clean Si(001)-2×1, band of the Si-Si stretch of SiH3 bonded to Si (one mode per cell) at the reacting site after the step Si2H6(g) → Si2H5* + H* (at neighbouring atoms of two dimers in one row (bare Si and bare Ge)), 2.4 nm² cell by rev-vdW-DF2 (remark: the product may have lower forms) → wave number (harmonic) 420 cm-1
a-SiO$_{2}$ surface at a coverage of 4.1 OH/nm², band of the Si-O stretch of OH bonded to Si (mixed with the motion of the slab's own bonds; 3 modes per cell) at the reacting site before the step O-H* + Si(nPr)(OMe)3 → O-Si(nPr)(OMe)2* + MeOH, 1.5 nm² cell by rev-vdW-DF2 (remark: such values missed their lab check in r2SCAN+rVV10; one small patch, and a learned potential made the glass; less sure, as it couples to atoms that were held) → intensity-weighted mean harmonic frequency 922 cm-1
(0001) surface of β-Si$_{3}$N$_{4}$ bearing 6.0 NH$_{2}$ and 6.0 NH per square nanometer, band of the N-H stretch of weakly hydrogen-bonded NH bonded to two Si (9 modes per cell), 1.5 nm² cell by rev-vdW-DF2 (remark: such values missed their lab check in r2SCAN+rVV10) → intensity-weighted mean harmonic frequency 3260 cm-1